Simulation summary

CH2CH* + O* -> CH2C* + OH* on Ir (100) by RPBE//rev-vdW-DF2 (remark: not checked against measurements) => ΔEr (each adsorbed species calculated separately) -0.33 eV
surface step MoO(OH)Br2* + H* ⟶ MoOBr2* + H2O* on Mo5Si3(110) terminated by Si by r2SCAN+rVV10//rev-vdW-DF2 (remark: this method puts whole depositions too far uphill) => ΔEr (each adsorbed species calculated separately) 0.90 eV
amorphous GeSe network, reaction Ge-Ge + H2O → Ge-OH + H-Ge of one molecule with one Ge-Ge bond, avg. over 3 typical bond sites by r2SCAN+rVV10 (remark: this method missed its lab check on reaction energies; a learned potential made the glass; many such bonds gave no path; at some sites the attacked bond doesn't fully break; at some sites it includes a lasting rearrangement of the glass) => energy of the product minus that of the free molecule plus the empty glass 0.82 eV
*N₂H₄ + *Br → *NH₂NH + *HBr over Mo/N-terminated β-phase Mo₂N(001) by optB88-vdW//rev-vdW-DF2 (remark: not checked against measurements) => ΔEr (each adsorbed species calculated separately) 1.53 eV
reaction Al(EtCp)I* → Al(EtCp)* + I* on Al-terminated NiAl(100) by optB88-vdW//rev-vdW-DF2 (remark: this method puts whole depositions too far uphill; an adsorbate's ring lies on the surface, and has nearly left its metal) => ΔEr (each adsorbed species calculated separately) -0.32 eV
AlH2F* → AlH2* + F* on Al/Ru-terminated RuAl(110) by optB88-vdW//rev-vdW-DF2 (remark: this method puts whole depositions too far uphill) => ΔEr (each adsorbed species calculated separately) 1.44 eV
amorphous SiO2 of ordinary density, built by bond switching, reaction Si-O + HBr → Si-Br + H-O of one molecule with one Si-O bond, at one 1.62 Å bond picked for a low transition state, with the attacked Si bonded to 4 O, and the leaving O to 2 Si at an angle of 122° to the bond by r2SCAN on r2SCAN+rVV10 geometries (remark: the same calculation in r2SCAN+rVV10 missed its lab check on reaction energies; the glass is a bond-switching model; the attacked bond doesn't fully break) => energy of the product minus that of the free molecule plus the empty glass 0.71 eV
amorphous SiO2 with one OH group per six Si atoms (Si36O75H6 model), reaction Si-O + H2S → Si-SH + H-O of one molecule with one Si-O bond, a single 1.61 Å bond, picked for its low product energy, between the attacked Si (bound to 4 O) and the leaving O (bound to 2 Si, bond angle 141°) by r2SCAN on r2SCAN+rVV10 geometries (remark: the same calculation in r2SCAN+rVV10 missed its lab check on reaction energies; the glass is a bond-switching model) => energy of the product minus that of the free molecule plus the empty glass 0.47 eV
reaction Mo(N(CH3)2)4* → Mo(CH3NCH2)(N(CH3)2)3* + H* on Mo/Si-terminated tetragonal MoSi2(110) by RPBE//rev-vdW-DF2 (remark: this method puts whole depositions too far uphill) => ΔEr (each adsorbed species calculated separately) 0.09 eV
clean ZrN(100) surface, etch step *NH2 + *NH → *N + NH3(g) (NH3 forming from NH2 and a neighbouring NH; once the site has reacted with 3 HCl), in-plane supercell area: 1.36 nm2 by rev-vdW-DF2//r2SCAN+rVV10 (remark: not checked against measurements; its electronic state is in doubt; the initial surface may have a lower form) => net reaction energy after product desorption 0.49 eV, energy change of the surface reaction up to the adsorbed products, without desorption -0.79 eV
PtF6* + Zn* -> PtF5* + ZnF* on Pt (111) by optB88-vdW//rev-vdW-DF2 (remark: this method puts whole depositions too far uphill) => ΔEr (each adsorbed species calculated separately) -1.43 eV
adsorbed cyclo[C(CH3)(SiCl3)CHCHCHCH] → adsorbed methylcyclopentadienyl + adsorbed SiCl3 on HfSi(210), Si-terminated, axes b < c < a by optB88-vdW//rev-vdW-DF2 (remark: not checked against measurements) => ΔEr (each adsorbed species calculated separately) -2.31 eV